Compound  System  Functional  Highest filled level relative to the vacuum (on the atom's side) [eV]  Lowest empty level relative to the vacuum (on the atom's side) [eV]
Re adatom on free-standing 1L 1H-MoSe2 with a MoSe6 nanopore (one Mo and all six Se bonded to it absent)  adatom binding site, substrate supercell of 74 atoms  r2SCAN+rVV10  -5.35  -5.04